Calculated properties

RPBE predicts that ordered Mg0.5Zn0.5F2 (space group P-42_1m, #113) has a calculated band gap of 5.17 eV.

DFT-PBEsol predicts that Na3YIn2S6 (space group C2/m) has a Hill shear modulus of 29.36 GPa, a Young's modulus E in the Hill approximation of 73.63 GPa, a Γ-point frequency of the computational cell's topmost phonon branch of 284.8 1/cm, an alloy formation enthalpy from the R-3m parent compounds NaInS2 and NaYS2 of 23.64 meV per atom, a Poisson's ratio (Voigt–Reuss–Hill average) of 0.254 and a v_L (polycrystal) of 4.855 km/s.

DFT-PBE gives a (100)-oriented surface of NbTiO4 (space group I-4m2, #119) (thickness t = 7.8 Å) a density of states N(E) averaged over approximately E_F ± 0.2 eV of 0.225 states/eV per atom and a maximum atom-resolved spin moment of 0.002 Bohr magnetons.

DFT (r2SCAN) predicts that the (0001) surface of Ni2O3 (space group R-3c) (4.4 Å film) has a maximum atom-resolved spin moment of 1.429 Bohr magnetons.

DFT-PBEsol gives AuInCa4N2 (space group Amm2, #38) a mass per unit volume of 5.097 g/cm³, an average distance from each atom to its closest neighbor of 2.464 Å, a unit cell dimension a of 4.923 Å, a length of lattice vector b of 3.480 Å, a lattice constant c of 19.02 Å and an average bond length from Au to its 13 closest atoms of 3.390 Å.

DFT-PBEsol gives MoWNbSi6 (space group Fmm2, #42) (remark: doubtful: the average over energy may be far from the value at the Fermi level itself, and can even change the other way) a density of states N(E) averaged over approximately E_F ± 0.4 eV of 0.259 states/eV per atom.

DFT-PBE predicts that a (10-10)-oriented surface of hcp nickel (thickness t = 8.6 Å) has a magnetization M of 0.65 μB per atom.

optB88-vdW predicts that a sheet of HfSSe (space group P3m1) (1 layer) has an E_vac − E_VBM of 6.04 eV.